Calculated properties

| Compound | Symmetry | Case | Functional | Result |
|---|---|---|---|---|
| ZnCd2Se3 | P3m1 | -2% uniaxial strain along [0001] | DFT (r2SCAN) | lowest optical phonon frequency at Γ (imaginary shown as negative) 22.50 1/cm |
| Nb2VMn3 | P4/mmm | +2% equibiaxial strain in (110) | MACE-MPA-0 (machine-learned potential) | lowest optical phonon frequency at Γ (imaginary shown as negative) 81.38 1/cm |
| BNbO4 | I-4 | in the unit cell of BVO4 | DFT (r2SCAN) | lowest optical phonon frequency at Γ (imaginary shown as negative) 113.2 1/cm |
| MgLaAgSi2 | I-4m2 | - | DFT (PBEsol) | lowest optical phonon frequency at Γ (imaginary shown as negative) 96.11 1/cm; phonon-induced electrical resistivity parallel to the basal plane at room temperature 43.88 micro-ohm cm; phonon-limited resistivity along the c axis at room temperature 27.89 micro-ohm cm; electron-phonon mass enhancement parameter λ 0.445; electronic MFP λ_e (T = 300 K) 5.658 nm |
| Mg2Sn4Te2SSe3 | Cm | - | MACE-MPA-0 (machine-learned potential) | lowest optical phonon frequency at Γ (imaginary shown as negative) 25.18 1/cm |
| HfCuGaAl | Pmmm | - | hybrid DFT (HSE06) | lowest optical phonon frequency at Γ (imaginary shown as negative) 97.13 1/cm |
| InAlN2 | R3m | - | DFT (PBEsol) | lowest optical phonon frequency at Γ (imaginary shown as negative) 62.95 1/cm |
| GaAl3BAs5 | R3m | -2.25% biaxial strain in the (0001) plane, other dimensions held | hybrid DFT (HSE06) | lowest optical phonon frequency at Γ (imaginary shown as negative) 50.42 1/cm |